{"compound": "CCdTi₂ MAX phase", "system": "neutral Ti-site vacancy, supercell size: 32 atoms, reference: pure elements", "method": "PBEsol", "defect formation enthalpy ΔHf [eV]": 4.62}
{"compound": "Ga₂Te₅", "space_group": "I4/m", "system": "Ta-for-Ga substitution, substitution level 1/8", "method": "SCAN+rVV10", "remark": "doubtful: it includes the strain energy of another functional's geometry", "ΔE_sub [eV]": 2.11}
{"compound": "ordered MgS₀.₂Te₀.₈", "space_group": "Imm2", "method": "PET-MAD-S 1.6 (machine-learned potential)", "isotropic shear modulus μ (Hill approximation) [GPa]": 14.17, "VRH Young's modulus [GPa]": 37.84, "highest phonon frequency at q = 0 for the cell used in the calculation [cm⁻¹]": 339.9, "ν (Hill average)": 0.335, "longitudinal acoustic velocity (polycrystalline average) [km s⁻¹]": 4.020, "vt (polycrystal) [km s⁻¹]": 2.001}
{"compound": "SiW₂", "space_group": "Fddd", "method": "HISS", "calculated electronic band gap [eV]": 0.00}
{"compound": "theta-NTa", "space_group": "P-6m2", "system": "(11-20) slab, t_film = 7.3 Å", "method": "optB88-vdW", "average DOS within approximately ±0.2 eV of the Fermi level [states/eV per atom]": 0.542}
{"compound": "ordered Hf₀.₅Zr₀.₅Ga", "space_group": "I4₁md", "system": "(110) slab, t_film = 4.1 Å", "method": "PBEsol", "remark": "doubtful", "electron work function [eV]": 4.53}
{"compound": "Pb₃SeSn₂Te₄", "space_group": "I4/mmm", "system": "(100) slab, t_film = 8.9 Å", "method": "HISS", "calculated electronic band gap [eV]": 1.01}
{"compound": "Ca₃NbO₈V", "space_group": "Cm", "method": "SCAN", "remark": "doubtful", "me* [m_0]": 4.20}
{"compound": "CaO₂", "space_group": "Immm", "system": "(001) slab, t_film = 9.1 Å", "method": "LDA", "ionization potential [eV]": 4.15}
{"compound": "H₃LiMg", "space_group": "R-3", "method": "PET-OMat-S+D3(BJ) (machine-learned potential)", "average volume per atom [A^3/atom]": 9.0}
{"compound": "ordered AlZrTe₀.₂₅Se₀.₇₅", "space_group": "I4mm", "method": "PBEsol", "average DOS within approximately ±0.4 eV of the Fermi level [states/eV per atom]": 0.682, "mixing energy relative to AlZrTe and AlZrSe in the P4/nmm structure [meV per atom]": 13.75}
{"compound": "Ge₂IrTi₂", "space_group": "P4/mnc", "system": "(101) slab, t_film = 9.6 Å", "method": "TASK", "average DOS within approximately ±0.2 eV of the Fermi level [states/eV per atom]": 0.525}